Simulation summary

Mo at the (11-21)[1-100] symmetric tilt grain boundary in hcp Ru, substituting for Ru, 4.77 solute atoms per nm² / DFT (r2SCAN) / nearest-neighbour Mo–Ru spacing (minimum) 2.52 Å / net atomic charge of the Mo solute from Bader analysis 0.85 e / extra boundary-normal displacement of the grains compared with the clean boundary (positive = expansion) 0.03 Å